DFT results

A Zn atom (neighbours O at 1.96, 1.99, 2.03 and 2.05 Å; nearest metal In at 3.16 Å; 2.34 Å from the defect) at an O vacancy (charge +2; the missing O was bonded to 2 In and 2 Zn; nearest metals Zn at 2.3 Å, In at 2.5 Å, Zn at 3.1 Å, Ga at 3.3 Å and In at 3.3 Å) in amorphous InGaZnO4 of low density (5.24 g/cm³) was studied in r²SCAN ΔSCF (remark: not checked against measurements; a learned potential made the glass; without the cell's charged background, about 0.2 eV higher per unit of positive charge), where its core-level Zn 2p binding-energy shift (relative to its element's mean in the defect-free film) equals 0.65 eV.